Computed values

BiHf in P4/nmm by r2SCAN+rVV10 -> modulus of rigidity 24 GPa, Young's modulus 61 GPa
BeSiAsP in Cc by r2SCAN -> modulus of rigidity 70 GPa, Young's modulus 167 GPa
vanadium dioxide(M) by r2SCAN+U+rVV10 -> modulus of rigidity 102 GPa, Young's modulus 266 GPa
cobalt triantimonide in Im-3 by r2SCAN -> modulus of rigidity 66 GPa, Young's modulus 160 GPa [experimental value: shear modulus 60 GPa (skutterudite, 298 K, 99% dense), Young's modulus 136 GPa (skutterudite, 298 K, 99% dense)]